Calculated properties

Task: estimate the DFT-r2SCAN result for GaNi6Y2 [C2/m].
Answer: interband ε_2 at 0.5 eV 78, interband ε_2 at 0.75 eV 67, interband ε_2 at 1 eV 48, interband ε_2 at 1.25 eV 38, interband ε_2 at 1.5 eV 27 and interband ε_2 at 2 eV 18

Task: estimate the DFT-r2SCAN result for HfPd15Y4 [P4/mmm].
Answer: interband ε_2 at 0.5 eV 16, interband ε_2 at 0.75 eV 5.0, interband ε_2 at 1 eV 6.7, interband ε_2 at 1.25 eV 6.9, interband ε_2 at 1.5 eV 6.1 and interband ε_2 at 2 eV 19

Q: What does DFT-r2SCAN give for AuPtSr [Imma]?
A: The interband ε_2 at 3 eV is 9.5 and the interband ε_2 at 5 eV is 5.1.

Task: estimate the DFT-r2SCAN result for Au4Mg2SrY [R-3m].
Answer: interband ε_2 at 0.5 eV 84, interband ε_2 at 0.75 eV 31, interband ε_2 at 1 eV 15, interband ε_2 at 1.25 eV 13, interband ε_2 at 1.5 eV 14 and interband ε_2 at 2 eV 11

Q: What does DFT-r2SCAN give for Bi4Pd3 [C2/m]?
A: The interband ε_2 at 3 eV is 11 and the interband ε_2 at 5 eV is 6.7.

Task: estimate the DFT-r2SCAN result for LaIrAsF [P4/nmm].
Answer: interband ε_2 at 0.5 eV 19, interband ε_2 at 0.75 eV 16, interband ε_2 at 1 eV 14, interband ε_2 at 1.25 eV 5.9, interband ε_2 at 1.5 eV 5.0 and interband ε_2 at 2 eV 15

Q: What does DFT-r2SCAN give for YSi2 [P6/mmm]?
A: The interband ε_2 at 0.5 eV is 23, the interband ε_2 at 0.75 eV is 25, the interband ε_2 at 1 eV is 34, the interband ε_2 at 1.25 eV is 39, the interband ε_2 at 1.5 eV is 41 and the interband ε_2 at 2 eV is 21.

Task: estimate the DFT-r2SCAN result for MgAg6Zn [P-6m2].
Answer: interband ε_2 at 0.5 eV 32, interband ε_2 at 0.75 eV 20, interband ε_2 at 1 eV 37, interband ε_2 at 1.25 eV 23, interband ε_2 at 1.5 eV 11 and interband ε_2 at 2 eV 3.2

Q: What does DFT-r2SCAN give for NiSi2Sr [R-3m]?
A: The interband ε_2 at 0.5 eV is 14, the interband ε_2 at 0.75 eV is 14, the interband ε_2 at 1 eV is 13, the interband ε_2 at 1.25 eV is 13, the interband ε_2 at 1.5 eV is 11 and the interband ε_2 at 2 eV is 9.5.

Q: What does r2SCAN+rVV10 give for La2Pd2Te [P4/mbm]?
A: The interband ε_2 at 0.5 eV is 23, the interband ε_2 at 0.75 eV is 25, the interband ε_2 at 1 eV is 30, the interband ε_2 at 1.25 eV is 37, the interband ε_2 at 1.5 eV is 18 and the interband ε_2 at 2 eV is 16.

Q: What does r2SCAN+rVV10 give for Cd2FSb5Sr5 [Cmcm]?
A: The interband ε_2 at 0.5 eV is 0.61, the interband ε_2 at 0.75 eV is 0.64, the interband ε_2 at 1 eV is 0.83, the interband ε_2 at 1.25 eV is 1.2, the interband ε_2 at 1.5 eV is 1.6 and the interband ε_2 at 2 eV is 4.3.

Q: What does DFT-r2SCAN give for RuSn2Y2 [Ibam]?
A: The interband ε_2 at 0.5 eV is 51, the interband ε_2 at 0.75 eV is 41, the interband ε_2 at 1 eV is 22, the interband ε_2 at 1.25 eV is 26, the interband ε_2 at 1.5 eV is 23 and the interband ε_2 at 2 eV is 15.

Q: What does DFT-r2SCAN give for La6SnZn5 [Cmmm]?
A: The interband ε_2 at 3 eV is 11 and the interband ε_2 at 5 eV is 6.1.

Q: What does DFT-r2SCAN give for Fe2ScSi2 [I4/mmm]?
A: The interband ε_2 at 3 eV is 12 and the interband ε_2 at 5 eV is 8.3.

Q: What does DFT-r2SCAN give for MgPtSr2 [Cmcm]?
A: The interband ε_2 at 3 eV is 4.9 and the interband ε_2 at 5 eV is 2.9.

Q: What does r2SCAN+U give for Cr2MnO8Sb [Cmmm]?
A: The interband ε_2 at 0.5 eV is 9.6, the interband ε_2 at 0.75 eV is 4.2, the interband ε_2 at 1 eV is 2.7, the interband ε_2 at 1.25 eV is 1.8, the interband ε_2 at 1.5 eV is 1.2 and the interband ε_2 at 2 eV is 0.74.